Simulation summary

Q: What does r2SCAN meta-GGA give for Ta3Ru5B2 (P4/mbm)?
A: The electron occupation of the 5d subshell per tantalum atom is 3.7, the centre of gravity of the occupied Ta 5d states with respect to the Fermi energy is -3.43 eV, the electron occupation of the 4d subshell per ruthenium atom is 7.2, the centre of gravity of the occupied Ru 4d states with respect to the Fermi energy is -3.59 eV, the electron occupation of the 2p subshell per boron atom is 2.5 and the centre of gravity of the occupied B 2p states with respect to the Fermi energy is -5.02 eV.